Computed values

| compound | symmetry | case | functional | remark | energy relative to its best terrace site [eV] |
|---|---|---|---|---|---|
| cubic Al1 Ni1 | Pm-3m | adsorbed C* on the (110) facet, unreconstructed, with the step along [1-11], on the vicinal (5 4 -1) surface with terraces 10.5 Å wide, one C per 9.9 Å of step, with C at the step, bonded to 1 Ni of the step's edge, 1 Ni of the terrace, 1 Al of the step's edge and 1 Al of the terrace | RPBE on rescaled PBEsol geometries | not checked against measurements | 0.09 |